Simulation summary

Within DFT-PBEsol, the CaPt2AlSi(100) surface [P4/nmm, No. 129] (16.5 Å thick film) is found to have a mean density of states in a window of roughly ±0.2 eV centred on EF of 0.502 states/eV per atom.
the Ag2Cu3(10-11) surface [R-3m, No. 166] (9.4 Å thick film) was studied in DFT (r2SCAN), where its mean density of states in a window of roughly ±0.2 eV centred on EF equals 0.268 states/eV per atom.
the Zr2Fe3Si(10-10) surface [P63/mmc, No. 194] (12.8 Å thick film) was studied in r2SCAN+rVV10, where its mean density of states in a window of roughly ±0.2 eV centred on EF equals 0.564 states/eV per atom, its spin polarization near the Fermi level equals -7.08 % and its max. atomic spin moment ms equals 2.966 μB.
Within HSEsol, a (001) surface slab of NiCu3 (approximately 13 Å in thickness, {10-10}-oriented in the parent hexagonal frame, silver in place of the outermost copper) is found to have a mean density of states in a window of roughly ±0.2 eV centred on EF of 0.273 states/eV per atom.